Calculated properties

At the mBEEF level, Mn$_8$V$_3$FeAl$_4$ (Pm$\bar{3}$m) (remark: doubtful: it includes the strain energy of another functional's geometry) shows an E$_{mix}$ (ref. Mn$_2$FeAl and Mn$_2$VAl, both Fm$\bar{3}$m) of 26.17 meV/atom.